Computed values

Formula & Theory & E − E$_{initial}$ [eV] \\
\hline
HfO2: the (−111) surface of monoclinic HfO2 with 2 F, 2 N, 1 O and 1 H added, structure 5acadf & DFT-r2SCAN & -10.14 \\
ZrO2: monoclinic ZrO2 with 1 C, 1 N and 1 H added, and 1 O removed, structure 210296 & PBEsol & -1.45 \\
Si: the Si(001) surface with 2 Sn and 1 H added, structure 1c7173 & PBEsol & -0.67 \\
Al2O3: α-Al2O3 with 1 O and 4 H added, in charge state +2, structure c4b865 & DFT-r2SCAN & -1.36 \\
MgO: MgO with 1 B and 1 N added, and 2 Mg and 1 O removed, in charge state −2, structure 8a11b3 & PBEsol & -0.84 \\
ML hexagonal BN structure no. 169026 (atoms added: 2 C and 1 Si, atoms removed: 1 B and 1 N) & PBEsol & -1.94 \\
SiO2: α-quartz with 1 Al and 1 H added, and 2 O and 1 Si removed, in charge state +2, structure 410ee8 & PBEsol & -0.59 \\
TiN: the TiN(001) surface with 3 Al added and 1 N removed, structure 2ec6b6 & PBEsol & 0.00 \\
In2O3: In2O3 with 1 N, 2 O and 1 H added, structure 47ab47 & PBEsol & -0.85 \\
SiC: 4H-SiC with 2 N and 1 O added, and 1 C and 1 Si removed, in charge state −1, structure 86ce90 & PBEsol & -0.72 \\
AlN: AlN with 5 N added, in charge state +2, structure b4b699 & DFT-r2SCAN & -1.10 \\
GaN: GaN with 1 C and 1 Mg added, and 2 Ga and 1 N removed, in charge state −2, structure 50d1fc & PBEsol & 0.00 \\
MoSe2: monolayer MoSe2 with 3 H added and 2 Se removed, structure 7c6d55 & PBEsol & -2.83 \\